{"compound": "MoTa3C4", "space_group": "I4/mmm, no. 139", "method": "PET-OMAD-S (machine-learned potential)", "remark": "without LO-TO splitting", "highest optical phonon frequency at Γ [cm^-1]": 660}